layered LiCoO₂ by r2SCAN+U → r2SCAN+U BTE 4ph share of heat-carrying phonon scattering at T = 300 K 15 %, r2SCAN+U Boltzmann-transport lattice thermal conductivity κ_l along the highest-κ direction at 300 K 41.13 W/(m K), Λ_50 (r2SCAN+U phonon BTE, 300 K) 29.4 nm, directionally averaged isotopically pure lattice thermal conductivity κ_lat at 300 K from the Boltzmann transport equation with r²SCAN+U 30.66 W/(m K), r2SCAN+U isotope effect P = κ_pure/κ_nat − 1 on the lattice thermal conductivity at 300 K 1.4 %
ScAlMoO₆ in Pbcn by r2SCAN+U → r2SCAN+U BTE 4ph share of heat-carrying phonon scattering at T = 300 K 4 %, r2SCAN+U Boltzmann-transport lattice thermal conductivity κ_l along the highest-κ direction at 300 K 5.23 W/(m K), Λ_50 (r2SCAN+U phonon BTE, 300 K) 14.9 nm, directionally averaged isotopically pure lattice thermal conductivity κ_lat at 300 K from the Boltzmann transport equation with r²SCAN+U 4.39 W/(m K)